A surface Ir atom (bonded to 9 Ir, and to O of the adsorbate; 1.2 Å below the adsorbate-free surface's top heavy atom) beside intact adsorbed acetylacetone (enol) on Ir(111), with a quarter layer of O in fcc hollows (2×2) (coverage 0.98 per nm²) was studied in PBEsol ΔSCF on r²SCAN+rVV10 geometries (remark: its lab check passed, but had no case like this; a bond of the surface opens), where its Ir 4f7/2 XPS peak position on a Fermi-referenced binding-energy scale calibrated with one measured line equals 60.82 eV and its ΔEB(Ir 4f7/2) relative to the substrate line equals 0.01 eV.